Computed values

| Formula | Space group | Functional | Result |
|---|---|---|---|
| Sc4GeO8 | No. 12 | rigid-ion Morse (force field) | arithmetic mean of the Voigt and Reuss shear moduli 57.75 GPa; modulus of elasticity (Hill average) 151.3 GPa; maximum zone-centre phonon frequency ω_max of the modelled cell 888.1 cm⁻¹; isotropic Poisson ratio (VRH) 0.310; longitudinal wave speed cL in a polycrystal 7.483 km/s; transverse wave speed cT in a polycrystalline solid 3.925 km/s |
| SrCd2Si2 | No. 139 | WC | theoretical band gap 0.0 eV |